First-principles data

LiCaUF8 (I-4) by harmonic phonons (r2SCAN+U, with PBEsol+U's Born charges) → single-axis r.m.s. atomic displacement √⟨u²⟩ of F at T = 298 K (r2SCAN with Hubbard U) 0.147 Å, F phonon band center from r2SCAN+U 279.7 1/cm